Within r2SCAN + SOC, MgGeP2O8 (C2/m, no. 12) is found to have a spin-orbit-induced spin splitting in the valence band of 0.00 meV, a linear-in-k valence-band spin-splitting parameter of 0.00 eV Å, a conduction-band spin splitting of 0.00 meV and a SOC-induced spin-splitting parameter α (conduction band) of 0.00 eV Å.

CdCa3ON2 (P4/mmm, no. 123) was studied in r2SCAN + SOC, where its spin-orbit-induced spin splitting in the valence band equals 0.00 meV, its linear-in-k valence-band spin-splitting parameter equals 0.00 eV Å, its conduction-band spin splitting equals 0.00 meV and its SOC-induced spin-splitting parameter α (conduction band) equals 0.00 eV Å.

meyerhofferite (CaB3O3(OH)5·H2O) was studied in r2SCAN + SOC, where its spin-orbit-induced spin splitting in the valence band equals 0.00 meV, its linear-in-k valence-band spin-splitting parameter equals 0.00 eV Å, its conduction-band spin splitting equals 0.00 meV and its SOC-induced spin-splitting parameter α (conduction band) equals 0.00 eV Å.

Al2Sr5Sb6 (Pnma, no. 62) was studied in r2SCAN + SOC, where its spin-orbit-induced spin splitting in the valence band equals 0.00 meV, its linear-in-k valence-band spin-splitting parameter equals 0.00 eV Å, its conduction-band spin splitting equals 0.00 meV and its SOC-induced spin-splitting parameter α (conduction band) equals 0.00 eV Å.

SrHAsO4·H2O (Pbca, no. 61) was studied in r2SCAN + SOC, where its spin-orbit-induced spin splitting in the valence band equals 0.00 meV, its linear-in-k valence-band spin-splitting parameter equals 0.00 eV Å, its conduction-band spin splitting equals 0.00 meV and its SOC-induced spin-splitting parameter α (conduction band) equals 0.00 eV Å.

FeH3C4PO4 (Cc) was studied in r2SCAN + SOC, where its spin-orbit-induced spin splitting in the valence band equals 9 meV, its linear-in-k valence-band spin-splitting parameter equals 0.09 eV Å and its conduction-band spin splitting equals 5 meV.

Mg2GeBr6 (P-31m) was studied in r2SCAN + SOC, where its spin-orbit-induced spin splitting in the valence band equals 0.00 meV, its linear-in-k valence-band spin-splitting parameter equals 0.00 eV Å, its conduction-band spin splitting equals 0.00 meV and its SOC-induced spin-splitting parameter α (conduction band) equals 0.00 eV Å.

Within r2SCAN + SOC, BaCaSe2 (R3m) is found to have a spin-orbit-induced spin splitting in the valence band of 0.00 meV and a conduction-band spin splitting of 0.00 meV.

IrLaF6 (P-31c, no. 163) was studied in r2SCAN + SOC, where its spin-orbit-induced spin splitting in the valence band equals 0.00 meV, its linear-in-k valence-band spin-splitting parameter equals 0.00 eV Å, its conduction-band spin splitting equals 0.00 meV and its SOC-induced spin-splitting parameter α (conduction band) equals 0.00 eV Å.

Within r2SCAN + SOC, C12H8N4S (C2/c, no. 15) is found to have a spin-orbit-induced spin splitting in the valence band of 0.00 meV, a linear-in-k valence-band spin-splitting parameter of 0.00 eV Å, a conduction-band spin splitting of 0.00 meV and a SOC-induced spin-splitting parameter α (conduction band) of 0.00 eV Å.

SnS2 (R-3m) was studied in r2SCAN + SOC, where its spin-orbit-induced spin splitting in the valence band equals 0.00 meV, its linear-in-k valence-band spin-splitting parameter equals 0.00 eV Å, its conduction-band spin splitting equals 0.00 meV and its SOC-induced spin-splitting parameter α (conduction band) equals 0.00 eV Å.

Within r2SCAN + SOC, SnCl2·2H2O (P21/c) is found to have a spin-orbit-induced spin splitting in the valence band of 0.00 meV, a linear-in-k valence-band spin-splitting parameter of 0.00 eV Å, a conduction-band spin splitting of 0.00 meV and a SOC-induced spin-splitting parameter α (conduction band) of 0.00 eV Å.